KLaZr2O6 (Pmm2) (cell parameters taken from KLaTi2O6) was studied in PBE, where its lowest optical phonon at the zone centre (negative if imaginary) equals 42.69 cm⁻¹, its mean electronic relative permittivity equals 4.747 and its long-wavelength refractive index (mean over directions) equals 2.179.
HfPtS4 (C2/m) was studied in PET-MAD-S 1.6+D3(BJ) (machine-learned potential), where its lowest optical phonon at the zone centre (negative if imaginary) equals -31.50 cm⁻¹.
Within PBE, LiPb2ReO6 (Fm-3m) is found to have a lowest optical phonon at the zone centre (negative if imaginary) of -138.7 cm⁻¹.
Within GFN1-xTB (tight binding), B4NP3 (Pmm2) is found to have a lowest optical phonon at the zone centre (negative if imaginary) of 241.4 cm⁻¹.
HfSSe (R3m) (cell parameters taken from MoSSe) was studied in PBE+D3(BJ), where its lowest optical phonon at the zone centre (negative if imaginary) equals 77.72 cm⁻¹.
Within PET-OMAD-S (machine-learned potential), δ-tungsten mononitride ((0001)-plane biaxial strain: -0.75%) is found to have a lowest optical phonon at the zone centre (negative if imaginary) of 465.2 cm⁻¹.
Within PET-OMat-S (machine-learned potential), PtCo3GeSi3 (Pm) is found to have a lowest optical phonon at the zone centre (negative if imaginary) of 102.2 cm⁻¹.
CaCdZnS3 (P3m1) was studied in MACE-MPA-0 (machine-learned potential), where its lowest optical phonon at the zone centre (negative if imaginary) equals 28.19 cm⁻¹.
Within GFN1-xTB (tight binding), WMo3S8 (Pmm2) (remark: doubtful: it relaxed to a cell whose proportions differ from the given one's by over 8%) is found to have a lowest optical phonon at the zone centre (negative if imaginary) of 21.60 cm⁻¹.
BaSrBi6 (P4/mmm) was studied in PBE, where its lowest optical phonon at the zone centre (negative if imaginary) equals 26.10 cm⁻¹.
Within PBEsol, LiSbSe2 (P3m1) is found to have a lowest optical phonon at the zone centre (negative if imaginary) of 64.87 cm⁻¹.
Within PBE+D3, a 2D slab of BiSbTe3 (under an in-plane biaxial strain of +1.5%) is found to have a lowest optical phonon at the zone centre (negative if imaginary) of 43.35 cm⁻¹.
Within SevenNet-l3i5 (machine-learned potential), TiW2NbSi4 (Pmm2) is found to have a lowest optical phonon at the zone centre (negative if imaginary) of 69.93 cm⁻¹.
Within PET-OMat-S (machine-learned potential), Ir2NiSi6 (I4/mmm) is found to have a lowest optical phonon at the zone centre (negative if imaginary) of 91.18 cm⁻¹.
Within MACE-MPA-0 (machine-learned potential), a 2D slab of zirconium ditelluride (ZrTe2) is found to have a lowest optical phonon at the zone centre (negative if imaginary) of 96.56 cm⁻¹.
SrTiI2 (P-3m1) was studied in SevenNet-l3i5 (machine-learned potential), where its lowest optical phonon at the zone centre (negative if imaginary) equals 59.86 cm⁻¹.
Within PET-OMat-S (machine-learned potential), InB2Sb2As (Imm2) is found to have a lowest optical phonon at the zone centre (negative if imaginary) of 68.73 cm⁻¹.
TiAl (P-6m2) (+2% biaxial strain in the (0001) plane, other dimensions held) was studied in PBE, where its lowest optical phonon at the zone centre (negative if imaginary) equals 175.1 cm⁻¹.
In2AlP2Sb (I-4m2) (+1.5% (001) biaxial strain, out-of-plane dimension fixed) was studied in PET-MAD-S 1.6 (machine-learned potential), where its lowest optical phonon at the zone centre (negative if imaginary) equals 51.47 cm⁻¹.
Within MACE-MPA-0 (machine-learned potential), Na6Te5O (P31m) is found to have a lowest optical phonon at the zone centre (negative if imaginary) of 38.46 cm⁻¹.
Within r2SCAN, Al6PAs2Sb3 (P3m1) ((0001)-plane biaxial strain: +2.25%) is found to have a lowest optical phonon at the zone centre (negative if imaginary) of 39.68 cm⁻¹.
Within SevenNet-l3i5 (machine-learned potential), LaScAl2O6 (I-42m) is found to have a lowest optical phonon at the zone centre (negative if imaginary) of -196.3 cm⁻¹.
K2CuBiBr6 (Fm-3m) (at p = 4 GPa) was studied in PET-MAD-S 1.6 (machine-learned potential), where its lowest optical phonon at the zone centre (negative if imaginary) equals -51.68 cm⁻¹.
Within LDA, cubic lithium bismuthide is found to have a lowest optical phonon at the zone centre (negative if imaginary) of 170.0 cm⁻¹.